First-principles data

Calculations on Sb_Mg-doped MgZnO2 (Pmc21) at 12.5% site fraction, 2.6×10²¹ Sb/cm³ (ordered alloy, periodic neutral dopants, undoped r2SCAN lattice parameters, site sym. m, w/o SOC) with DFT (r2SCAN) (remark: not checked against measurements; the host is distorted throughout the cell; another form is close in energy, and other methods may prefer it) yield a mean energy of the majority-spin Sb p level in the conduction band (above the valence band edge) of 4.65 eV, a bottom of the majority-spin Sb p level in the conduction band (above the valence band edge) of 3.56 eV, a top of the majority-spin Sb p level in the conduction band (above the valence band edge) of 6.03 eV, a filling of the majority-spin Sb p level in the conduction band of 0.0 % and a share on Sb of the majority-spin Sb p level in the conduction band of 36 %.